DFT results

compound  space group  case  theory  result
AlInGa6As2Sb6  Cm, no. 8  -  PET-MAD-S 1.6 (machine-learned potential)  atomic volume 28.2 Å³/atom
Mg5Zn3O8  P2/m, no. 10  neutral vacant O site (VO) (site 4 of 4), 32 atoms/cell  DFT (r2SCAN)  calculated widest band gap in the vicinity of the Fermi level 2.076 eV; calculated HOMO-LUMO gap 2.076 eV
Sr3Mg2Au3Sn  Amm2, no. 38  (110) face, 8.2 Å thick film  DFT (r2SCAN)  average DOS within approximately ±0.2 eV of the Fermi level 0.498 states/eV per atom
MnGaGe  P4/nmm  Cu substituting for Ge, 1 in 8  DFT (PBEsol)  substitutional energy 0.25 eV